Computed values

| Crystal | Space group | System | Theory | Remark | Result |
|---|---|---|---|---|---|
| β-Si3N4 | P63/m | As on Si's site, net spin 1 μB at charge 0 and 0 μB at charge -1, in a metastable form at charge -1 | DD-r2SCAN | one charge is never the lowest (negative U) | mass-weighted lattice relaxation ΔQ between the 0 and -1 charge states 3.40 amu^½ Å; largest single-atom relaxation between charge states 0 and -1 0.64 Å |
| alpha-quartz SiO2 | - | Se substitutional on O, total magnetic moment 1 μB for q = -1 and 0 μB for q = -2, metastable configuration at q = -1 | DD-r2SCAN | one charge is never the lowest (negative U) | mass-weighted lattice relaxation ΔQ between the -1 and -2 charge states 3.96 amu^½ Å; largest single-atom relaxation between charge states -1 and -2 0.26 Å |
| α-Al2O3 | R-3c | interstitial Ir, net spin 1 μB at charge 0 and 0 μB at charge -1, in a metastable form at charge 0 | HISS | one charge is never the lowest (negative U) | mass-weighted lattice relaxation ΔQ between the 0 and -1 charge states 6.13 amu^½ Å; largest single-atom relaxation between charge states 0 and -1 0.41 Å |
| monoclinic HfO2 | P2_1/c, no. 14 | H interstitial complexed with the F interstitial, spin magnetic moments of 1 and 0 μB in charge states +1 and 0, respectively | DFT-r2SCAN | - | mass-weighted lattice relaxation ΔQ between the +1 and 0 charge states 3.27 amu^½ Å; largest single-atom relaxation between charge states +1 and 0 0.27 Å |
| Si-I | - | N interstitial complexed with a Sb substitutional, spin magnetic moments of 1 and 0 μB in charge states +1 and 0, respectively | DFT-r2SCAN | - | mass-weighted lattice relaxation ΔQ between the +1 and 0 charge states 4.69 amu^½ Å; largest single-atom relaxation between charge states +1 and 0 0.29 Å |
| 4H-SiC | P6_3mc, no. 186 | Se substitutional on C, at the h site of C, total magnetic moment 0 μ_B for q = +2 and 1 μ_B for q = +1 | DFT-HSE06 | - | mass-weighted lattice relaxation ΔQ between the +2 and +1 charge states 1.43 amu^½ Å; largest single-atom relaxation between charge states +2 and +1 0.20 Å |
| wurtzite GaN | - | Li substitutional on Ga, spin magnetic moments of 2 and 1 μB in charge states 0 and -1, respectively | DFT-r2SCAN | - | mass-weighted lattice relaxation ΔQ between the 0 and -1 charge states 0.89 amu^½ Å; largest single-atom relaxation between charge states 0 and -1 0.11 Å |
| zinc blende SiGe | - | B interstitial, chemically ordered alloy, total spin moment of 1 μ_B in the 0 charge state and 0 μ_B in the -1 charge state, with the -1 state in a metastable geometry | DD-r2SCAN | one charge is never the lowest (negative U) | mass-weighted lattice relaxation ΔQ between the 0 and -1 charge states 4.01 amu^½ Å; largest single-atom relaxation between charge states 0 and -1 0.44 Å |
| 2H-AlN | - | Ge substitutional on N, spin magnetic moments of 1 and 0 μB in charge states 0 and -1, respectively | DFT-r2SCAN | - | mass-weighted lattice relaxation ΔQ between the 0 and -1 charge states 1.57 amu^½ Å; largest single-atom relaxation between charge states 0 and -1 0.13 Å |
| InGaZnO4 | P2/m, no. 10 | O vacancy complexed with a N substitutional on O, ordered cations, O-site coordination 2 Ga + 2 Zn (2.03 Å mean) and 3 In + 1 Zn (2.12 Å mean), magnetic moment 1 μB at charge +2 and 0 μB at charge +1, metastable structure in charge state +1 | DFT-HSE06 | the pair isn't bound at some charges | mass-weighted lattice relaxation ΔQ between the +2 and +1 charge states 4.36 amu^½ Å; largest single-atom relaxation between charge states +2 and +1 0.27 Å |